compound; case; functional; remark; 0 K thermochemical threshold energy [eV]
gas-phase ion-pair formation e⁻ + CrCp(CO)(NO) → Cr(CO)(NO)⁺ + Cp⁻ + e⁻; -; r2SCAN-D4//ωB97X-D3(BJ); not checked against measurements; 9.69
gas-phase ion-pair formation e⁻ + Hf(OMe)4(PMe3) → Hf(OMe)3(PMe3)⁺ + OCH3⁻ + e⁻; -; ωB97M-V//ωB97X-D3(BJ); not checked against measurements; 7.45
gas-phase ion-pair formation e⁻ + SiMe3(hfac) → SiMe3⁺ + hfac⁻ + e⁻; hfac: hexafluoroacetylacetonato; PBE0-D3(BJ)//ωB97X-D3(BJ); not checked against measurements; 6.66
gas-phase dissociative ionization e⁻ + MnCp(CO)2(NH3) → MnCp(CO)(NH3)⁺ + CO + 2 e⁻; -; B2GP-PLYP-D3(BJ)//ωB97X-D3(BJ); "not checked against measurements; a ground state's spin is unsure"; 7.93